Simulation summary

hexagonal Sc3SnN2 in P6_3/mmc, no. 194, (10-11)-oriented surface; r2SCAN+rVV10; E_surf 1.71 J/m^2
orthorhombic Fe3Pd8 in Cmmm, no. 65, (061)-oriented surface; r²SCAN; E_surf 1.93 J/m^2
cubic PrPt4In in F-43m, no. 216, (211)-oriented surface; r²SCAN; E_surf 1.38 J/m^2
orthorhombic Mg4TiN4 in Cmcm, no. 63, (101)-oriented surface; r²SCAN; E_surf 1.68 J/m^2